First-principles data

According to DFT (r2SCAN), Hf$_3$Mn$_2$Fe(110) surface (space group P4/mmm, #123) (film thickness 8.8 Å) has a workfunction of 4.44 eV.